First-principles data

* AlN (aluminum nitride), molybdenum-for-aluminum substitution, total magnetic moment 4 μB for q = -1 and 5 μB for q = -2: r²SCAN (remark: such values missed their lab check) PL FWHM (0 K, hole capture, initial charge -2) 0.46 eV
* cubic yttrium oxide, tin-for-yttrium substitution, Y sublattice position coordinated by 6 O atoms, mean separation 2.28 Å, total spin magnetization 0 μB (charge state +1), 1 μB (charge state 0): DD-r2SCAN (remark: one charge is never the lowest (negative U); the host also self-traps holes; such values missed their lab check) PL FWHM (0 K, hole capture, initial charge 0) 0.70 eV
* Si2N2O [Cmc21], C on N's site, net spin 0 μB at charge +1 and 1 μB at charge 0: HISS (remark: such values missed their lab check) luminescence band width at 0 K for capture of an electron by the defect with charge +1 0.65 eV
* GaN (gallium nitride), complex of a silicon-for-gallium substitution and the gallium vacancy, total magnetic moment 1 μB for q = +1 and 2 μB for q = 0: r²SCAN (remark: the spin is unsure; may be a broken-symmetry spin state; such values missed their lab check) luminescence band width at 0 K for capture of an electron by the defect with charge +1 0.32 eV
* α-quartz silica, complex of a carbon-for-oxygen substitution and a fluorine-for-oxygen substitution, total magnetic moment 1 μB for q = 0 and 0 μB for q = -1: HSE06 (remark: such values missed their lab check) luminescence band width at 0 K for capture of an electron by the defect with charge 0 0.69 eV, PL FWHM (0 K, hole capture, initial charge -1) 0.69 eV
* GaP (gallium phosphide), palladium-for-gallium substitution, total magnetic moment 1 μB for q = -2 and 0 μB for q = -3: DD-r2SCAN (remark: such values missed their lab check) PL FWHM (0 K, hole capture, initial charge -3) 0.14 eV
* HfZrO₄ (HZO) [Pc, monoclinic], oxygen divacancy, O sites coordinated by 2 Hf + 2 Zr (mean bond 2.19 Å) and by 2 Hf + 2 Zr (mean bond 2.19 Å), magnetic moment 1 μB for q = -1 and 0 μB for q = -2, q = -2 in its metastable geometry: r²SCAN (remark: one charge is never the lowest (negative U); the host also self-traps holes; such values missed their lab check) PL FWHM (0 K, hole capture, initial charge -2) 0.43 eV
* rutile tin dioxide, chromium-for-tin substitution, total magnetic moment 2 μB for q = +2 and 1 μB for q = +1: HISS (remark: the spin is unsure; such values missed their lab check) luminescence band width at 0 K for capture of an electron by the defect with charge +2 0.53 eV
* beta-gallium oxide [C2/m, monoclinic], complex of an aluminum-for-gallium substitution and the oxygen vacancy, O site: 3-fold Ga coordination, mean distance 1.91 Å, Ga site: 6-fold O coordination, mean distance 2.00 Å, net moment 1 μB (q = +1) and 0 μB (q = 0), metastable geometry for q = 0: HISS (remark: one charge is never the lowest (negative U); the pair isn't bound at some charges; one vibration describes it poorly; the host also self-traps holes; such values missed their lab check) PL FWHM (0 K, hole capture, initial charge 0) 0.53 eV
* α-Al2O3 [R-3c], interstitial N, net spin 2 μB at charge +1 and 1 μB at charge 0: HSE06 (remark: the same atoms are lower as another defect; such values missed their lab check) luminescence band width at 0 K for capture of an electron by the defect with charge +1 0.56 eV, PL FWHM (0 K, hole capture, initial charge 0) 0.65 eV
* beta-silicon nitride [P6₃/m, hexagonal], complex of oxygen in an interstitial position and oxygen in an interstitial position, spin state with total moment 0 μB for defect charge 0 and 1 μB for defect charge -1, metastable form of the defect at charge -1: r²SCAN (remark: a lower electronic state was found; such values missed their lab check) luminescence band width at 0 K for capture of an electron by the defect with charge 0 0.53 eV
* MgO (magnesium oxide), mercury-for-magnesium substitution, total magnetic moment 1 μB for q = -1 and 0 μB for q = -2: HISS (remark: such values missed their lab check) PL FWHM (0 K, hole capture, initial charge -2) 0.71 eV
* monoclinic HfO2 [P21/c], In on Hf's site next to Nb on Hf's site, net spin 0 μB at charge 0 and 1 μB at charge -1: HISS (remark: the host also self-traps holes; such values missed their lab check) PL FWHM (0 K, hole capture, initial charge -1) 0.59 eV
* Si (silicon), complex of indium at a substitutional site and nickel in an interstitial position, spin state with total moment 1 μB for defect charge 0 and 0 μB for defect charge -1, metastable form of the defect at charge 0: HSE06 (remark: such values missed their lab check) luminescence band width at 0 K for capture of an electron by the defect with charge 0 0.12 eV, PL FWHM (0 K, hole capture, initial charge -1) 0.11 eV
* Ge (germanium), complex of aluminum at a substitutional site and aluminum at a substitutional site, total magnetic moment 1 μB for q = -1 and 0 μB for q = -2: HISS (remark: the pair isn't bound at some charges; such values missed their lab check) luminescence band width at 0 K for capture of an electron by the defect with charge -1 0.16 eV, PL FWHM (0 K, hole capture, initial charge -2) 0.13 eV
* monoclinic zirconia [P2₁/c, monoclinic], tantalum-for-zirconium substitution, total magnetic moment 0 μB for q = +1 and 1 μB for q = 0: HSE06 (remark: the host also self-traps holes; such values missed their lab check) PL FWHM (0 K, hole capture, initial charge 0) 0.55 eV
* 4H-silicon carbide, complex of a phosphorus-for-carbon substitution and a phosphorus-for-silicon substitution, at the h site of C and the k site of Si, spin moment 1 μB in charge state +1 and 0 μB in charge state 0: DD-r2SCAN (remark: one charge is never the lowest (negative U); such values missed their lab check) PL FWHM (0 K, hole capture, initial charge 0) 0.53 eV
* rutile (titanium dioxide), molybdenum-for-titanium substitution, total magnetic moment 1 μB for q = +1 and 2 μB for q = 0: HISS (remark: depends on the cell's size; the host also self-traps holes; such values missed their lab check) PL FWHM (0 K, hole capture, initial charge 0) 0.50 eV
* ZnTe (zinc telluride), germanium-for-zinc substitution, total magnetic moment 0 μB for q = +2 and 1 μB for q = +1: r²SCAN (remark: such values missed their lab check) luminescence band width at 0 K for capture of an electron by the defect with charge +2 0.17 eV
* hexagonal La2O3 [P-3m1], N on O's site, net spin 2 μB at charge +3 and 1 μB at charge +2: DD-r2SCAN (remark: one charge is never the lowest (negative U); the host also self-traps holes; such values missed their lab check) PL FWHM (0 K, hole capture, initial charge +2) 0.47 eV
* diamond (carbon), gold at a substitutional site, total magnetic moment 1 μB for q = +2 and 2 μB for q = +1: HSE06 (remark: the spin is unsure; such values missed their lab check) luminescence band width at 0 K for capture of an electron by the defect with charge +2 0.16 eV, PL FWHM (0 K, hole capture, initial charge +1) 0.18 eV
* CdTe (cadmium telluride), native tellurium interstitial, total magnetic moment 1 μB for q = +1 and 0 μB for q = 0: HSE06 (remark: such values missed their lab check) luminescence band width at 0 K for capture of an electron by the defect with charge +1 0.08 eV
* InP (indium phosphide), rhenium-for-indium substitution, total magnetic moment 2 μB for q = +2 and 1 μB for q = +1: HSE06 (remark: such values missed their lab check) luminescence band width at 0 K for capture of an electron by the defect with charge +2 0.12 eV
* zinc-blende SiGe [F-43m], vacancy of Si next to interstitial H, an ordered alloy, net spin 0 μB at charge +1 and 1 μB at charge 0: HSE06 (remark: such values missed their lab check) luminescence band width at 0 K for capture of an electron by the defect with charge +1 0.10 eV